{"formula": "Hg at the Σ5 (210)[001] symmetric tilt grain boundary in fcc Al", "case": "substituting for Al 2.9 Å from the boundary plane, one solute atom per 0.89 nm²", "xc": "r2SCAN meta-GGA", "remark": "this method missed its lab check", "impurity segregation energy with respect to the substitutional position in bulk Al (negative = attractive) [eV]": -0.06}